Calculated properties

DFT-r2SCAN gives sigma-5 (210)[001] symmetric tilt grain boundary in fcc Cu with Ag impurity (substituting on the most compressed Cu site, one solute atom per 0.86 nm²) (remark: this method missed its lab check) an E$_{seg}$ vs. substitutional solute in bulk Cu (E$_{seg}$ < 0: segregation favored) of 0.00 eV.